a free-standing (001) film of 6 cation layers cut from monoclinic (P21/c) ZrO2 (2×1 cell, bare) was studied in r2SCAN on r2SCAN+rVV10 geometries (remark: not checked against measurements), where its surface energy (mean of both faces) equals 1.56 J/m2, its energy relative to the bulk monoclinic (P21/c) phase equals 437.0 meV per cation and its magnitude of the difference between its faces' vacuum levels equals 0.00 eV.
a freestanding HfO2 membrane with (100) faces and 6 cation layers, derived from the monoclinic P21/c polymorph (each surface carrying 1 added HF per 27 Å²) was studied in r2SCAN+rVV10 (remark: not checked against measurements), where its surface energy (mean of both faces, relative to the crystal and free HF at 0 K) equals 0.70 J/m2, its energy relative to the bulk monoclinic (P21/c) phase and free HF at 0 K equals 198.0 meV per cation and its energy change from the bare film (per HF taken up, negative if favorable) equals -2.550 eV.
Within r2SCAN on r2SCAN+rVV10 geometries, a freestanding Hf0.5Zr0.5O2 membrane with (-111) faces and 3 cation layers, derived from the monoclinic P21/c polymorph (Hf and Zr occupying alternate planes, relaxed in-plane cell vectors, as-cleaved areas used, adsorbate-free) (remark: not checked against measurements) is found to have a surface energy (mean of both faces) of 1.16 J/m2, an energy relative to the bulk monoclinic (P21/c) phase of 531.5 meV per cation and a magnitude of the difference between its faces' vacuum levels of 0.00 eV.